First-principles data

At the r²SCAN level, Ag5Au2Sn (Pbam) shows a main component V_zz of the EFG tensor at Au of -3.86 ×10²¹ V/m², a quadrupole asymmetry parameter for gold of 0.33, a magnitude of C_Q(Au) of 51.1 MHz and a highest-frequency Au NQR line of 26.0 MHz. At the r²SCAN level, Rh2PtZn4 (I4/mmm) shows a main component V_zz of the EFG tensor at Pt of 21.2 ×10²¹ V/m² and a quadrupole asymmetry parameter for platinum of 0.00.